| Crystal | Space group | System | Theory | Remark | Result |
|---|---|---|---|---|---|
| AlAs₃Ga₃P | #38 | - | LDA | doubtful: it includes the strain energy of another functional's geometry | energy of formation -0.4 eV/atom |
| Au₇V | #225 | cell parameters taken from VRh₇ | PET-OMat-S (machine-learned potential) | - | lowest optical phonon at the zone centre (negative if imaginary) 66.00 cm⁻¹ |
| SrPt2Ga3 | P6/mmm | - | r2SCAN | without LO-TO splitting | top optical phonon 229 cm-1 |
| S₃SbY₄ | #139 | - | optB88-vdW | - | calculated band gap 0.0 eV |
| Ga2Al2N3As | P3m1 | at 10 GPa | HSE06 | - | volume 12 Å³/atom |
| As₂Ga₃In₂Sb₃ | #160 | -1% (101̄0) biaxial strain | PBEsol | - | volume 28 Å³/atom |
| Cd₂Mg₂S₃Se | #25 | - | PET-MAD-S 1.6 (machine-learned potential) | without LO-TO splitting | top optical phonon 374 cm-1 |
| CGaV₂ | #194 | +1.5% (0001) biaxial strain | r2SCAN | - | lowest optical phonon at the zone centre (negative if imaginary) 99.68 cm⁻¹ |
| Al₅AsP₄ | #82 | - | HLE16 | - | mean electronic relative permittivity 6.843; long-wavelength refractive index (mean over directions) 2.616 |
| GeSi₂Sn₂ | #160 | uniaxial strain ∥ [0001]: -0.8% | r2SCAN | - | density of states within about 0.2 eV of the Fermi level 0.027 states/eV per atom; energy relative to the unstrained cell 0.681 meV/atom; uniaxial stress, positive in tension -1.044 GPa |
| In2SiS | R-3m | - | HSE03 | - | lowest optical phonon at the zone centre (negative if imaginary) 67.35 cm⁻¹ |
| GeSi₅ | #44 | - | PBEsol | - | bulk modulus 90 GPa |